Simulation summary

Within DFT (r2SCAN), PtBaSi (P2_13, No. 198) is found to have a calculated electronic band gap of 0.00 eV.
GaNa2H5 (C2/c, No. 15) was studied in hybrid DFT (HSE06), where its calculated electronic band gap equals 2.54 eV.